Compound; Space group; Case; Functional; Remark; Result
Sn2Ge3Te5; Cm; -; DFT-PBEsol; -; separation of the closest pair of atoms 2.850 Å
BaZnSi; P63/mmc; (11-20) surface, 6.4 Å film; BEEF-vdW; doubtful: it includes the strain energy of another functional's geometry; surface energy σ 0.81 J/m²
3C-SiC; -; vanadium on the silicon site, sublattice concentration 1/27; r2SCAN+rVV10; -; "net spin magnetization integrated over the cell 1 μB; maximum atom-resolved spin moment 0.823 μB"
HoPO4; -; (110)-oriented slab, thickness ~10 Å, S replacing the outermost O atoms; DFT-r2SCAN; -; EA 5.66 eV
NiAuAgIn2; P3m1, #156; (11-20) surface, film thickness 8.8 Å; DFT-PBEsol; -; workfunction 4.49 eV
Sc5TeSe5; P-1, #2; -; DFT-r2SCAN; -; "a 5.546 Å; unit-cell parameter b 6.730 Å; unit-cell parameter c 7.803 Å"
Ca4PbGeO8; Cmmm, #65; -; DFT-r2SCAN; doubtful: the cell and its end members may not have kept one structure; Ca2GeO4–Ca2PbO4 mixing energy (I4/mmm endmembers as reference) 13.57 meV/atom
Mn2Ga5; P4/mbm, #127; chromium on the manganese site, sublattice concentration 1/12; DFT-r2SCAN; -; substitution energy 0.29 eV